Task: estimate the r2SCAN0 result for Cs2NaInF6 [Fm-3m].
Answer: theoretical band gap 9.29 eV